Simulation summary

Zr5Ge2Sb (space group Fmmm, no. 69), neutral Sb_Ge, 32-atom supercell, referenced to the pure elements; PET-MAD-S 1.6 (machine-learned potential); E_f: 0.49 eV
FeRh5Ga4 (110) (space group P4/mmm, no. 123), 8.4 Å thin film; HSE06; calculated band gap: 0.00 eV